Simulation summary

According to PBEsol, ordered CdS<sub>0.5</sub>Se<sub>0.5</sub> (P3m1, #156) ((0001)-plane biaxial strain: -4.5%, cell clamped out of plane) has a mean distance to the nearest neighbour of 2.472 Å, a shortest distance from Cd to its first shell of neighbours of 2.443 Å and a longest distance from Cd to its first shell of neighbours of 2.552 Å.
According to PBEsol, ZrSi<sub>3</sub>O<sub>8</sub> (Cmmm, #65) (using the GeSi<sub>3</sub>O<sub>8</sub> cell parameters) has a mean distance to the nearest neighbour of 1.778 Å and a mean distance from the Zr site to its 6 nearest neighbours of 1.975 Å.
According to PBE, Ti5NbC3N3 (P3m1) (-3% uniaxial strain along [1-100], other dimensions held) has a mean distance to the nearest neighbour of 2.107 Å, a shortest distance from Ti to its first shell of neighbours of 2.089 Å and a longest distance from Ti to its first shell of neighbours of 2.158 Å.
According to PBEsol, TaNb<sub>2</sub>N<sub>3</sub> (Cm, #8) ([010] axis strained by +1.5%, remaining dimensions unchanged) has a mean distance to the nearest neighbour of 2.215 Å, a shortest distance from Ta to its first shell of neighbours of 2.206 Å and a longest distance from Ta to its first shell of neighbours of 2.228 Å.
According to PBE, SnSiC2 (P-4m2) (+2.4% biaxial strain in the (001) plane, other dimensions held) has a mean distance to the nearest neighbour of 2.030 Å, a shortest distance from Si to its first shell of neighbours of 1.975 Å and a longest distance from Si to its first shell of neighbours of 1.975 Å.
According to r²SCAN, NbC (Fm-3m) (on the lattice of VC) has a mean distance to the nearest neighbour of 2.074 Å and a mean distance from the Nb site to its 6 nearest neighbours of 2.074 Å.
At the PBE level, ordered FeGe<sub>0.25</sub>Si<sub>0.75</sub> (R3, #146) ((0001)-plane biaxial strain: +3%, cell clamped out of plane) shows a mean distance to the nearest neighbour of 2.330 Å, a shortest distance from Si to its first shell of neighbours of 2.327 Å and a longest distance from Si to its first shell of neighbours of 2.880 Å.
At the r²SCAN level, K3NbO8 (I-42m) (+3.6% biaxial strain in the (100) plane, other dimensions held) shows a mean distance to the nearest neighbour of 1.855 Å, a shortest distance from Nb to its first shell of neighbours of 2.012 Å and a longest distance from Nb to its first shell of neighbours of 2.065 Å.
At the r²SCAN level, Si<sub>5</sub>C (I-4m2, #119) ([001] axis strained by +2%, remaining dimensions unchanged) shows a mean distance to the nearest neighbour of 2.182 Å, a shortest distance from C to its first shell of neighbours of 2.062 Å and a longest distance from C to its first shell of neighbours of 2.062 Å.
According to PBEsol, LiVNCl (P-6m2, #187) (using the LiNbNCl cell parameters) has a mean distance to the nearest neighbour of 2.225 Å and a mean distance from the V site to its 6 nearest neighbours of 2.259 Å.
At the PBE level, a sheet of BiAsSe<sub>2</sub>Te (-1% in-plane biaxial strain) shows a mean distance to the nearest neighbour of 2.811 Å, a height between the outermost atoms of 7.129 Å, a shortest distance from Te to its first shell of neighbours of 2.982 Å and a longest distance from Te to its first shell of neighbours of 3.256 Å.
According to PBE+D3(BJ), PbSiBr<sub>6</sub> (C2, #5) (using the PbSiCl<sub>6</sub> cell parameters) has a mean distance to the nearest neighbour of 2.475 Å and a mean distance from the Br site to its first shell of neighbours of 2.417 Å.
At the LDA level, a sheet of MgPb2O3 (on the lattice of MgSn2O3) shows a mean distance to the nearest neighbour of 2.052 Å, a height between the outermost atoms of 2.787 Å and a mean distance from the Pb site to its 4 nearest neighbours of 2.278 Å.
According to PBE, Ti<sub>3</sub>MoRuCo (P4mm, #99) ((001)-plane biaxial strain: +1%, cell clamped out of plane) has a mean distance to the nearest neighbour of 2.668 Å, a shortest distance from Mo to its first shell of neighbours of 2.696 Å and a longest distance from Mo to its first shell of neighbours of 2.723 Å.
At the PBEsol level, W<sub>3</sub>Re (Pm-3n, #223) ((001)-plane biaxial strain: -4.5%, cell clamped out of plane) shows a mean distance to the nearest neighbour of 2.482 Å, a shortest distance from W to its first shell of neighbours of 2.380 Å and a longest distance from W to its first shell of neighbours of 3.017 Å.
At the PBE+D3(BJ) level, MoSTe (R3m, #160) ((0001)-plane biaxial strain: +3.6%, cell clamped out of plane) shows a mean distance to the nearest neighbour of 2.545 Å, a shortest distance from S to its first shell of neighbours of 2.451 Å and a longest distance from S to its first shell of neighbours of 2.451 Å.